At the PBEsol ΔSCF on r2SCAN+rVV10 geometries level, a Si atom (in C4H11O3Si; bonded to 3 O, and to O of the surface) of the adsorbed product of the step O-Si(OEt)3* + H2O → O-Si(OH)(OEt)2* + EtOH (earlier: Si(OEt)4 binds at O-H and loses OEt as EtOH) on OH-terminated α-cristobalite SiO2(101) bearing 4.9 single Si–OH groups per square nanometer (adsorbed at a surface density of 0.61 × 10¹⁴ per cm²) (remark: not checked against measurements; the product may have lower forms) shows a core-level Si 2p3/2 binding-energy shift (relative to Si bonded to 4 O in gaseous Si(OEt)4) of 0.88 eV.